When the decomposition of SiH₂I₂* to SiHI₂* + H* over silicon-terminated tetragonal WSi₂(112) with preadsorbed oxygen (12.9 atoms/nm²) (periodic surface cell of 1.24 square nanometres) is calculated with rev-vdW-DF2 (remark: the surface itself rearranges; may include a further rebuilding of the surface), the breaking Si-H bond distance at the TS is 2.14 angstrom, the magnitude of the imaginary frequency at the transition state in the rigid-slab approximation is 1032 cm-1, the total net Bader charge of the adsorbed species in the TS geometry is -0.33 e and the change in forward activation energy on including zero-point energy is -0.07 eV.
We ran rev-vdW-DF2 on SiH₂I₂* dissociation to SiHI₂* and H* on C₆H₆-precovered (1.7 nm⁻²), Si-terminated C54-TiSi₂(111) (periodic surface cell of 1.82 square nanometres) (remark: an earlier saddle may be higher) and found that its breaking Si-H bond distance at the TS is 2.46 angstrom, its magnitude of the imaginary frequency at the transition state in the rigid-slab approximation is 198 cm-1, its total net Bader charge of the adsorbed species in the TS geometry is -1.05 e and its change in forward activation energy on including zero-point energy is -0.04 eV.
When the reaction Si2H6* → SiH3SiH2* + H* on Si-terminated PtSi(011) (axes b < a < c) precovered with 3.8 CH3 per nm² (periodic surface cell of 1.58 square nanometres) is calculated with rev-vdW-DF2, the breaking Si-H bond distance at the TS is 1.66 angstrom, the magnitude of the imaginary frequency at the transition state in the rigid-slab approximation is 269 cm-1, the total net Bader charge of the adsorbed species in the TS geometry is -0.20 e and the change in forward activation energy on including zero-point energy is -0.08 eV.
When the reaction SiHCl3* → SiCl3* + H* on Si-terminated CoSi2(111) precovered with 2.7 Me-amd per nm² (1.49 nm² cell, Me-amd: N,N'-dimethylacetamidinate) is calculated with rev-vdW-DF2 (remark: the layer has a lower arrangement that the search missed; the barrier may be too low, as DFT didn't follow the whole path), the breaking Si-H bond distance at the TS is 1.77 angstrom, the magnitude of the imaginary frequency at the transition state in the rigid-slab approximation is 614 cm-1, the total net Bader charge of the adsorbed species in the TS geometry is -0.51 e and the change in forward activation energy on including zero-point energy is -0.14 eV.